Calculated properties

[r2SCAN+rVV10] a shorted capacitor of polar (Pca21) ZrO2 (001) between W(110) electrodes, 8 cation planes thick, bcc W strained to fit the film, abrupt single-domain model, polarization counted from cubic fluorite, with 1 O added for each outermost cation at its top interface, polarized toward the top interface (remark: not checked against measurements): out-of-plane polarization in the film's middle as a share of the bulk's = 93 %
[r2SCAN+rVV10] short-circuited V(110)/wurtzite Al0.75Sc0.25N(0001)/V(110) capacitor, 8 layers of cations, ordered alloy, minority-cation zigzag chains, bcc V electrode at the film's in-plane lattice constant, monodomain (remark: not checked against measurements; the electrode is strained by up to 5.3%; an interface reacted): out-of-plane polarization in the film's middle as a share of the bulk's = 102 %
[r2SCAN+rVV10] zero-bias junction of w-Ga0.67Sc0.33N(0001) with Ni-terminated NiAl(001) on both sides, NiAl of CsCl structure type constrained to the film's in-plane cell, ordered alloy 8 cationic layers thick with minority cations along zigzag chains, one domain, sharp interfaces (remark: not checked against measurements): out-of-plane polarization in the film's middle as a share of the bulk's = 99 %
[r2SCAN+rVV10] a shorted capacitor of polar (Pca21) HfO2 (001) between Mo(110) electrodes, 8 cation planes thick, bcc Mo strained to fit the film, abrupt single-domain model, polarization counted from cubic fluorite, with 1/2 O removed for each outermost cation at its top interface, polarized away from the top interface (remark: not checked against measurements): out-of-plane polarization in the film's middle as a share of the bulk's = 108 %
[r2SCAN+rVV10] a shorted capacitor of wurtzite Al0.67Sc0.33N (0001) on Pt(111) and under Nb-ended NbN(111), 8 cation planes thick, ordered alloy with zigzag chains of the rarer cation, fcc Pt and rock-salt NbN strained to fit the film, abrupt single-domain model, polarized away from the top interface (remark: not checked against measurements; the top electrode is strained by up to 5.0%): out-of-plane polarization in the film's middle as a share of the bulk's = 105 %